* Pt [Fm-3m]: DFT-r2SCAN D(EF) 1.914 states/eV per atom, average Fermi velocity 4.098 10⁵ m/s, polycrystalline shear modulus in the Voigt-Reuss-Hill approximation 55.31 GPa, VRH Young's modulus 155.4 GPa, C11 332.1 GPa, C12 242.3 GPa; vs lab value: shear modulus 61 GPa (fcc), Young's modulus 168 GPa (isotropic), C11 346.7 GPa (cubic, single crystal), C12 250.7 GPa (cubic, single crystal)
* NiCu [Pm-3m], at 12 GPa: WC calculated band gap 0.00 eV
* Cd2RuLi [Fm-3m]: PET-OMat-S (machine-learned potential) polycrystalline shear modulus in the Voigt-Reuss-Hill approximation 30.85 GPa, VRH Young's modulus 82.72 GPa, C11 102.5 GPa, C12 78.47 GPa, C44 56.88 GPa, Hill-averaged Poisson ratio 0.341
* Mo3W2TaC6 [P3m1]: DFT-PBE formation energy from the elements -0.21 eV per atom